DFT results

* CuAl₃Ti (Cm, No. 8): PBEsol Cu–neighbour distance averaged over the 12 closest atoms 2.763 Å, Al–neighbour distance averaged over the 12 closest atoms 2.764 Å